formula; symmetry; system; method; remark; result
Ca1 La1 Pt4 Sn2; P-6m2, no. 187; point defect Ca(La) (q = 0), 32-atom cell; r2SCAN; -; DOS within ~0.4 eV of EF 0.463 states/eV per atom
NiAg2Cu2Ir2; Cm; -; PBEsol; -; DOS within ~0.4 eV of EF 1.127 states/eV per atom
B1 Co6 Hf2; P4/mmm, no. 123; hafnium-site vanadium, 1 in 8; r2SCAN+rVV10; doubtful; "DOS within ~0.4 eV of EF 0.480 states/eV per atom; spin polarisation near the Fermi level -68.29 %; net spin magnetisation per cell 10.92 Bohr magnetons; largest atomic spin magnetic moment 1.206 Bohr magnetons"
Ag1 Hf3 Pd12; P4/mmm, no. 123; point defect Ag(Hf) (q = 0) (site 1 of 2), 32-atom cell; GAM; doubtful; DOS within ~0.4 eV of EF 0.689 states/eV per atom
ordered Sn0.5Ge0.1875Si0.3125; Pm, no. 6; point defect As(Si) (site 3 of 5), 1 in 10; r2SCAN+rVV10; -; DOS within ~0.4 eV of EF 0.139 states/eV per atom
Bi8 Pd3 Pt1; R-3, no. 148; point defect Bi(i) (q = 0), 24-atom cell; r2SCAN+SOC; doubtful: the cells may differ in a second way, such as a distortion that only some of them made, so their differences needn't come from the stated change; DOS within ~0.4 eV of EF 0.455 states/eV per atom
platinum dibismuthide; P-3m1, no. 164; -; r2SCAN; -; DOS within ~0.4 eV of EF 0.548 states/eV per atom
Mo2 N4 Ta1 W1; C2, no. 5; point defect V(Mo) (q = 0) (site 1 of 2), 24-atom cell; HSE06; -; DOS within ~0.4 eV of EF 0.254 states/eV per atom
Ba2AgGa4Ge3; C222; Li substituting for Ga (site 1 of 3), 1 in 12; r2SCAN+D3(BJ); -; DOS within ~0.4 eV of EF 0.290 states/eV per atom
Ti2AlN MAX phase; -; point defect Li(Al), 1 in 8; LDA; -; DOS within ~0.4 eV of EF 0.517 states/eV per atom
Cu5 Pd1; Cmmm, no. 65; point defect Zn(Pd), 16.7% Zn; r2SCAN; -; DOS within ~0.4 eV of EF 0.292 states/eV per atom
Nb2 S7 Se1 Sn2; P3m1, no. 156; point defect V(Nb) (q = 0) (next to 3 S and 3 Se), 36-atom cell; BEEF-vdW; -; DOS within ~0.4 eV of EF 0.271 states/eV per atom
Mo4 N3; Imm2, no. 44; point defect O(N) (site 2 of 2), 11.1% O; r2SCAN+D3(BJ); -; DOS within ~0.4 eV of EF 0.406 states/eV per atom
Pd1 Rh1 Sc2; Immm, no. 71; -; r2SCAN; -; "DOS within ~0.4 eV of EF 0.561 states/eV per atom; GH 36.08 GPa; polycrystalline Young's modulus (Hill) 99.36 GPa; Hill-averaged Poisson ratio 0.377; longitudinal wave speed cL in a polycrystal 5.029 km/s; polycrystalline transverse sound velocity 2.235 km/s"
Ag1 Ir1 Ru6; P4/mmm, no. 123; point defect O(i) (q = 0), 32-atom cell; LDA; -; DOS within ~0.4 eV of EF 1.106 states/eV per atom
Ca3LaNi8; R3m; neutral Ni vacancy (site 1 of 4), 36-atom cell; r2SCAN; -; DOS within ~0.4 eV of EF 0.752 states/eV per atom
Ge4 Mo3 Si2; C2/m, no. 12; point defect In(Ge) (next to 3 Ge, 5 Mo and 2 Si), 1 in 12; r2SCAN; -; DOS within ~0.4 eV of EF 0.237 states/eV per atom
Ca1 In4 Mg6; P-6m2, no. 187; point defect V(Mg) (q = 0) (11-fold site), 33-atom cell; r2SCAN; -; DOS within ~0.4 eV of EF 0.348 states/eV per atom
Au9 Hf1 Mn1 Ta1; I4/mmm, no. 139; -; PBEsol; -; "DOS within ~0.4 eV of EF 0.949 states/eV per atom; spin polarisation near the Fermi level -15.96 %; largest atomic spin magnetic moment 4.270 Bohr magnetons; Hf2MnAu9–Ta2MnAu9 mixing energy (P4/mmm endmembers as reference) -2.799 meV/atom"
Rh2 Sn1 Y1; P4/mmm, no. 123; point defect Y(Sn) (q = 0), 32-atom cell; HSE06; -; DOS within ~0.4 eV of EF 0.375 states/eV per atom
C4 Si1 Ta2 Zr1; P3m1, no. 156; -; optB88-vdW; -; DOS within ~0.4 eV of EF 0.447 states/eV per atom
PdCuTe4; P2/m; neutral H interstitial, 24-atom cell; optB88-vdW; -; DOS within ~0.4 eV of EF 0.513 states/eV per atom
Magnéli phase Ti6O11; P-1; P substituting for O (site 1 of 11), 1 in 22; r2SCAN; -; "DOS within ~0.4 eV of EF 0.387 states/eV per atom; spin polarisation near the Fermi level 39.57 %; net spin magnetisation per cell 2.933 Bohr magnetons; largest atomic spin magnetic moment 0.472 Bohr magnetons"
Ag4 Cu1; I4/mmm, no. 139; point defect Ag(Cu) (q = 0), 25-atom cell; PBEsol; -; DOS within ~0.4 eV of EF 0.252 states/eV per atom
Pt2 S1 Se3 Sn1 Te2; Cm, no. 8; -; rVV10; doubtful: it relaxed to a cell whose proportions differ from the given one's by over 8%; "DOS within ~0.4 eV of EF 0.262 states/eV per atom; SnPt2SSe5–SnPt2STe5 mixing energy (Cm endmembers as reference) 0.419 meV/atom"
Cu1 Nb4 Si1; P4/mcc, no. 124; point defect Au(Cu), 1 in 4; LDA; -; DOS within ~0.4 eV of EF 0.894 states/eV per atom
Ta3B2; P4/mbm; V substituting for Ta (12-fold site), 1 in 18; r2SCAN+D3(BJ); -; DOS within ~0.4 eV of EF 0.268 states/eV per atom
V3NiIr2; C2/m; -; SG4; -; DOS within ~0.4 eV of EF 0.938 states/eV per atom
Bi1 Fe2 La1 O6; R32, no. 155; -; PBEsol; -; "DOS within ~0.4 eV of EF 0.590 states/eV per atom; spin polarisation near the Fermi level -62.23 %; largest atomic spin magnetic moment 2.659 Bohr magnetons"
Ag1 Pd1 Sc2; Fm-3m, no. 225; -; HSE06; -; DOS within ~0.4 eV of EF 0.571 states/eV per atom
Ga3 N1 P1 Sb1; C2, no. 5; -; PBEsol; doubtful: it relaxed to a cell whose proportions differ from the given one's by over 8%; DOS within ~0.4 eV of EF 0.202 states/eV per atom
ordered Sr4As0.5P2.5; I-4, no. 82; -; HSEsol; -; DOS within ~0.4 eV of EF 0.733 states/eV per atom